| Crystal | Space group | Case | Method | Result |
|---|---|---|---|---|
| CuTaW3Se2S6 | P63mc | - | r2SCAN+rVV10 | mass per unit volume 7.83 g cm⁻³; formation energy with respect to competing phases 32 meV/atom; energy of cohesion 5.56 eV/atom |
| PtHf4N3 | P63/mmc | spin-restricted | DFT-r2SCAN | mass per unit volume 14.69 g cm⁻³; energy of cohesion 7.30 eV/atom; density of states at the Fermi level 0.456 per eV per atom |